With r2SCAN+D3(BJ), we obtain for a neutral missing Ga atom (site 1 of 6) in Ga4AsSb3 (space group Cm) (32-atom supercell, referenced to the pure elements) (remark: doubtful: it includes the strain energy of another functional's geometry) an energy of formation of 2.63 eV.

With r2SCAN meta-GGA, we obtain for ZrAg5 (space group C2/m) an average DOS within approximately ±0.2 eV of the Fermi level of 0.454 states/eV per atom.

With HISS, we obtain for RbHgF2Br (space group P21/m) a calculated band gap of 4.50 eV.

With HSE06 hybrid DFT, we obtain for the (001) surface of PtBiSe (space group P213) (6.4 Å thin film) a calculated smallest direct gap of 0.803 eV.

With HSE06 hybrid DFT, we obtain for a neutral missing N atom in Ti6Ga2N (space group P4/mmm) (36-atom supercell) an average DOS within approximately ±0.4 eV of the Fermi level of 0.711 states/eV per atom.

Calculations on an atomically thin sheet of TiSnS3Se (space group Cm) (number of layers: 1) with rVV10 yield a cleaving energy of 0.35 J/m^2.

Calculations on YCuO3 (space group Pbcm) with DFT (PBEsol) yield an aggregate shear-wave velocity V_S of 3.409 km/s and a θ_D from the mean sound velocity of 496.6 K.

Calculations on Al substituting for V in VPt3 (space group Pm-3m) (1 in 8) with mBEEF yield an average DOS within approximately ±0.4 eV of the Fermi level of 0.794 states/eV per atom, a spin polarization ratio near the Fermi energy of 51.41 %, a total magnetization of the cell of 9.612 μ_B and a maximum atom-resolved spin moment of 1.835 μ_B.

Calculations on a neutral Al vacancy in YScPt4Al2 (space group P-6m2) (32-atom cell) with HSE03 yield an average DOS within approximately ±0.4 eV of the Fermi level of 0.432 states/eV per atom.

With PET-OMat-S (machine-learned potential), we obtain for Hf2Zr3TiFeSe2 (space group Cm) an arithmetic mean of the Voigt and Reuss shear moduli of 57.82 GPa, a Young's modulus E in the Hill approximation of 148.8 GPa, a highest Γ-point phonon frequency of the simulation cell of 261.3 cm⁻¹, a ΔE_mix vs. P31m Hf3Zr3FeSe2 and P31m Zr3Ti3FeSe2 of 16.55 meV atom⁻¹, a Poisson's ratio ν_H in the Hill approximation of 0.287 and a longitudinal sound velocity v_l (polycrystalline) of 4.692 km/s.

With HSEsol, we obtain for Ir incorporated on the Rh sublattice (next to 1 Mn, 5 Rh and 8 Ti) in Ti4MnRh3 (space group P4/mmm) (1 out of 12) (remark: doubtful: the cell isn't fully relaxed) an average DOS within approximately ±0.4 eV of the Fermi level of 0.368 states/eV per atom.

Calculations on the (0001) surface of Pd3In (space group P63/mmc) (15.9 Å film) with r2SCAN+rVV10 (remark: doubtful) yield an average DOS within approximately ±0.2 eV of the Fermi level of 0.653 states/eV per atom.

Calculations on neutral interstitial Sn in LaSnSe (space group I4/mmm) (30-atom supercell) with HSEsol yield an average DOS within approximately ±0.4 eV of the Fermi level of 0.197 states/eV per atom.

Calculations on V substituting for Mo (site 1 of 2) in LiAlMo2O8 (space group P-1) (1 in 8) with DFT (PBEsol) yield a total magnetization of the cell of 1 μ_B and a maximum atom-resolved spin moment of 0.378 μ_B.

Calculations on the (110) surface of Sc5Co4Cu (space group P4/mmm) (4.3 Å thin film) with DFT (PBEsol) yield a surface formation energy of 1.57 J/m^2.

Calculations on MgZn2HgSe2Te2 (space group Pm) with HSE06 hybrid DFT yield a formation energy from the elements of -0.71 eV/atom.

With WC, we obtain for a neutral As interstitial in Ga6AlAsSb6 (space group R3m) (42-atom cell) an average DOS within approximately ±0.4 eV of the Fermi level of 0.134 states/eV per atom.

With r2SCAN meta-GGA, we obtain for HfMoO4 (space group Cmmm) a spin polarization ratio near the Fermi energy of 99.99 % and a maximum atom-resolved spin moment of 1.342 μ_B.

Calculations on the (001) surface of ScHfAg (space group Pnma) (6.0 Å thin film) with MACE-MPA-0 (machine-learned potential) yield a surface formation energy of 1.98 J/m^2.

Calculations on HfCu3 (space group Pmmn) with r2SCAN meta-GGA yield an average DOS within approximately ±0.4 eV of the Fermi level of 0.435 states/eV per atom.

With MS1, we obtain for a neutral Rb-on-Au antisite in Rb5AuO2Po (space group P4/mmm) (36-atom supercell, referenced to the pure elements) (remark: doubtful: it includes the strain energy of another functional's geometry) an energy of formation of 1.92 eV.

Calculations on the (11-20) surface of KGdS2 (space group R-3m) (8.1 Å film) with HISS yield an E_vac − E_CBM of 1.87 eV.

Calculations on the (10-11) surface of hcp Ru (space group P63/mmc) (6.1 Å film) with DFT-LDA yield a workfunction of 5.25 eV. In experiments on Ru (hcp, P63/mmc), the work function is 4.8 eV (polycrystal).

With WC, we obtain for a slab model of the (001) surface of CaLaSi2 (around 13 Å in thickness, indices relative to the ordered structure's axes, outermost Si exchanged for Sn) a calculated band gap of 0.00 eV.

With BEEF-vdW, we obtain for a slab model of the (110) surface of Ti2VSn (around 12 Å in thickness, indices relative to the ordered structure's axes, outermost Sn exchanged for Pb) (remark: doubtful: the cells may be in different spin or electronic states, so their differences needn't come from the stated change) a workfunction of 4.47 eV.

With HSE06 hybrid DFT, we obtain for neutral interstitial N in Y3Sc2InN6 (space group P-3m1) (36-atom supercell) a calculated E_LUMO − E_HOMO of 0.000 eV, a total magnetization of the cell of 1 μ_B and a maximum atom-resolved spin moment of 0.180 μ_B.

With HSE06 hybrid DFT, we obtain for Nb incorporated on the Cu sublattice in 2H-ScCuO2 (1 out of 8) a calculated widest gap in the density of states around E_F of 0.450 eV, a calculated E_LUMO − E_HOMO of 0.401 eV and a total magnetization of the cell of 2 μ_B. Measurements on undoped ScCuO2 (phase not stated) find an optical gap of 3.3 eV.

Calculations on NiAgPd2In (space group Cm) with PBEsol+DMFT yield a highest long-lived on-site d-electron moment in the paramagnetic (PM) phase of 0.879 μ_B and a largest instantaneous d-shell moment m_inst of 1.047 μ_B.

Calculations on neutral interstitial Ti in TiNi3Si4 (space group Pm) (32-atom supercell, referenced to the pure elements) with HSE06 hybrid DFT (remark: doubtful: it includes the strain energy of another functional's geometry) yield an energy of formation of -0.73 eV.

Calculations on the (110) surface of TaRh2Al (space group P4/mmm) (4.1 Å thin film) with r2SCAN+SOC yield a surface formation energy of 2.48 J/m^2.

With WC, we obtain for the (100) surface of Hf2In5 (space group P4/mbm) (5.1 Å thin film) (remark: doubtful: it includes the strain energy of another functional's geometry) a surface formation energy of 1.13 J/m^2.

With HSE12, we obtain for the (100) surface of SrIrBN (space group P4/nmm) (5.6 Å thin film) an average DOS within approximately ±0.2 eV of the Fermi level of 0.240 states/eV per atom.